Simulation summary

Pd<sub>9</sub>Zr<sub>2</sub>Ge in #123, niobium atom occupying a zirconium lattice site, 1 of 4 replaced by r2SCAN+rVV10+SOC => substitution energy 1.90 eV
P<sub>4</sub>N<sub>6</sub>O in #58, (0 1 0) surface, 3.4 Å thick layer by TASK => ionization energy 6.06 eV
In<sub>3</sub>BiSe<sub>6</sub> in #11, (0 1 0) surface, 8.3 Å thick layer by HSE12 => ionization energy 6.62 eV
Mn<sub>3</sub>Cu<sub>9</sub>La<sub>2</sub>P<sub>7</sub> in #174, tellurium atom occupying a phosphorus lattice site (next to 3 Cu and 6 Mn), 1 of 14 replaced by r2SCAN (remark: not the ground state) => lattice constant a 9.704 Å, lattice constant c 3.928 Å, mean distance from the doped site to its 9 nearest neighbours 2.802 Å, change in volume per atom 2.564 %
hexagonal VB<sub>2</sub>, nickel atom occupying a vanadium lattice site, 1 of 8 replaced by r2SCAN => lattice constant a 2.985 Å, lattice constant c 3.031 Å, mean distance from the doped site to its 12 nearest neighbours 2.335 Å, change in volume per atom 0.786 %
Al<sub>3</sub>Rh<sub>2</sub>Nb in #123, (1 1 0) surface, 4.2 Å thick layer by rev-vdW-DF2 (remark: doubtful: the k-mesh, or the interpolation on it, may be too coarse) => work function 4.65 eV
MgSc2Au in P4/mmm, neutral Mg-on-Au antisite, 32-atom cell, from the pure elements by PBEsol => defect formation energy 1.82 eV
ordered Y<sub>3</sub>In<sub>0.75</sub>Al<sub>0.25</sub> in #123, zinc atom occupying an indium lattice site (site 2 of 2), 1 of 6 replaced by r2SCAN => substitution energy 1.24 eV
RuCr<sub>4</sub>, (100)-cut slab, ≈10-Å-thick layer, film plane {210} in the underlying cubic frame, outermost Cr exchanged for W by HSE06 => theoretical band gap 0.00 eV
ordered Rb<sub>0.4</sub>Na<sub>0.6</sub>Br in #12, (0 1 0) surface, 8.9 Å thick layer by HSE12s => ionization energy 6.43 eV
Sn<sub>2</sub>In<sub>6</sub>Au<sub>7</sub> in #146 by LDA => density of states within about 0.4 eV of the Fermi level 0.391 states/eV per atom
monoclinic CoPb<sub>2</sub>TeO<sub>6</sub> in #12, gallium atom occupying a cobalt lattice site, 1 of 4 replaced by HSE06 (remark: doubtful: the moment doesn't fit the electron count, so bands are partly filled on this k-mesh) => theoretical widest gap near the Fermi level 1.918 eV, theoretical gap between filled and empty levels 0.000 eV, net spin moment of the cell 8.5 μB, largest spin moment on one atom 2.698 μB
Pt4MgGa5 in Cm by PET-OMat-S (machine-learned potential) => energy of formation -0.64 eV/atom
Sn<sub>6</sub>Au<sub>2</sub>NiPd in #14, (0 1 0) surface, 12.8 Å thick layer by r2SCAN+rVV10 => density of states within about 0.2 eV of the Fermi level 0.384 states/eV per atom
Y5Ge3 in P63/mcm, As substituting for Ge, 1 in 12 by HSE06 => density of states within about 0.4 eV of the Fermi level 0.436 states/eV per atom
Pt<sub>8</sub>Ge in #139, (0 0 1) surface, 5.9 Å thick layer by PBEsol => work function 5.68 eV
Li2RaGeTeSe3 in Cm by PBEsol => volume 27.4 Å³/atom
HgRbBr<sub>3</sub> in #12, (0 0 1) surface, 10.2 Å thick layer by r2SCAN => surface energy 0.09 J/m2
Rh<sub>3</sub>ScC in #221, magnesium atom occupying a scandium lattice site, 1 of 8 replaced by r2SCAN+D3(BJ)-ATM (remark: doubtful) => net spin moment of the cell 0.000 μB, largest spin moment on one atom 0.000 μB
LaNi3Si2 in P63/mmc by r2SCAN => volume 15.4 Å³/atom
Sn<sub>2</sub>Ti<sub>2</sub>SSe<sub>7</sub> in #1 by r2SCAN+D3(BJ) => density of states within about 0.4 eV of the Fermi level 0.317 states/eV per atom
Ca2Pd6Sn in P-3m1, (0001) surface, 11.9 Å film by PBEsol => surface energy 1.10 J/m2
TiYF<sub>6</sub> in #225, (0 0 1) surface, 12.4 Å thick layer by HSE06 => largest spin moment on one atom 0.792 μB
Mo<sub>3</sub>WS<sub>4</sub>Te<sub>4</sub> in #25, neutral molybdenum vacancy defect (next to 2 S and 4 Te), simulation box of 24 atoms by r2SCAN+rVV10 => theoretical gap between filled and empty levels 0.000 eV